Simulation summary

Al3Ca3Co2CuSr3 (No. 8)
functional: r²SCAN
mean distance from Cu to its 3 nearest neighbours: 2.511 Å
mean distance from Co to its 3 nearest neighbours: 2.386 Å